First-principles data

Rb₃Sn₂(SO₄)₂Cl₃ (space group C2/m, No. 12) / hybrid DFT (HSE06) / theoretical bandgap energy 3.90 eV
NaAuF₅ (space group P-1, No. 2) / DFT (r2SCAN) / hole effective mass at 4° from the b axis 11 m₀